Q: What does r2SCAN give for In2Ti10N9 (#166)?
A: The modulus of rigidity is 131 GPa and the Young's modulus is 328 GPa.

Task: estimate the r2SCAN result for Hf3Ta2Ge2As2 (Pnma).
Answer: total magnetic moment per atom 0.0 μB/atom

Q: What does r2SCAN+rVV10 give for Bi3SbS6 (#26)?
A: The theoretical density is 6.26 g/cm³, the formation energy with respect to competing phases is 3 meV/atom and the E_coh per atom is 3.31 eV/atom.

Task: estimate the r2SCAN result for Ga2(NH2)F5(001) surface (#5).
Answer: specific surface energy 0.6 J/m2

Task: estimate the r2SCAN result for Tl2HgCdInTa3O14(010) surface (#15) (remark: from the mean of two faces 0.6 eV apart; a learned potential puts a cut that couldn't be used 0.16 J/m² lower).
Answer: semilocal ionisation potential IP = E_vac − EV 7.49 eV and E_vac − E_CBM (semilocal DFT) 6.29 eV

Task: estimate the r2SCAN+rVV10 result for AlGeSe(10-11) surface (#166) (remark: perhaps lowered by a distortion).
Answer: specific surface energy 0.8 J/m2

Task: estimate the HSE06 result for TlY3O6 (Ia-3).
Answer: formation energy -2.9 eV/atom

Q: What does r2SCAN give for CsVN2 (#227)?
A: The total magnetic moment per atom is 0.0 μB/atom.

Task: estimate the HSE06 result for BaCuP (P213).
Answer: theoretical bandgap 1.5 eV

Task: estimate the r2SCAN result for CsMn3WSi8O24 (P2) (remark: the magnetic order is undecided).
Answer: total magnetic moment per atom 0.1 μB/atom

Task: estimate the r2SCAN result for La6Rh5 (P-31c) (elements: metals) (remark: another defect is cheaper).
Answer: formation energy of the most stable exchange antisite pair 5.31 eV

Task: estimate the PBEsol result for NaLaTa2O7(101) surface (#74).
Answer: specific surface energy 1.2 J/m2

Q: What does r2SCAN give for the (010) surface of Ce2TaC2 (Immm)?
A: The specific surface energy is 1.2 J/m2.

Task: estimate the r2SCAN+rVV10 result for CaRh(OH)Te2 (#160).
Answer: total magnetic moment per atom 0.0 μB/atom

Task: estimate the r2SCAN+rVV10 result for Sc2Se3 (#70).
Answer: total magnetic moment per atom 0.0 μB/atom

Task: estimate the r2SCAN result for BaCaGe (#62).
Answer: total magnetic moment per atom 0.0 μB/atom